First-principles data

Crystal & Symmetry & Functional & Result \\
\hline
YScInGa & F-43m & SOGGA & density of electronic states g(E) within roughly 0.2 eV on either side of the Fermi level 0.509 states/eV per atom; ⟨vF⟩ 3.802 10⁵ m/s \\
Ba2ZnSi & Amm2 & SevenNet-0 (machine-learned potential) & bulk modulus 24 GPa \\